DFT results

Crystal  Case  Functional  Remark  Result
hydroxylated wurtzite ZnO(0001) with a bridging OH density of 5.6 × 10¹⁴ cm⁻²  surface Zn atom (bonded to 5 O, and to Cl of the adsorbate; 1.0 Å below the adsorbate-free surface's top heavy atom) beside intact adsorbed BCl3, at a coverage of 0.92/nm²  HSE06 ΔSCF on r²SCAN+rVV10 geometries  its lab check passed, but had no case like this; the slab has an unscreened polarization field; the slab's own field lowers the top's lines by roughly 0.2 eV against the substrate's; at best metastable, as a reacted form is lower; a bond of the surface opens  Zn 2p3/2 binding energy shift relative to the substrate peak 0.02 eV
hydroxylated α-Al2O3(0001), with 15.3 bridging OH per nm²  Zn atom (bonded to 3 O of the surface) of the adsorbed product of the step O-H* + O-ZnEt* → (O)2Zn* + C2H6 (earlier: ZnEt2 binds at O-H and loses Et as C2H6), coverage 0.73 per nm²  r²SCAN ΔSCF on r²SCAN+rVV10 geometries  not checked against measurements; the product may have lower forms  Zn 2p3/2 core-level binding-energy shift relative to Zn with 2 C neighbours in gaseous DEZ -2.64 eV; initial-state part of the Zn 2p3/2 shift (relative to Zn bonded to 2 C in gaseous ZnEt2) -2.12 eV; final-state (screening) part of the Zn 2p3/2 shift (relative to Zn bonded to 2 C in gaseous ZnEt2) -0.52 eV